Calculated properties

| crystal | case | functional | remark | Gibbs energy of the reactant complex relative to the separated reactants (25 °C) [kJ/mol] | Gibbs energy of the transition state relative to the separated reactants (Hf-N breaks, 25 °C) [kJ/mol] | Gibbs energy of the product complex relative to the separated reactants (25 °C) [kJ/mol] |
|---|---|---|---|---|---|---|
| aqueous-phase rupture of the Hf–N linkage in Hf(OH)3-NHHf(OH)3, a molecular model of surface-oxidised hafnium nitride, by water alone | 3 further explicit waters, in pure water, hydrolysis | ωB97M-V/SMD//B3LYP-D4 | this method missed its lab check; includes the metal's uptake of water; the metal may hold too few waters; forms with a further bridge, which can be much lower, were left out | -180.9 | -112.3 | -206.9 |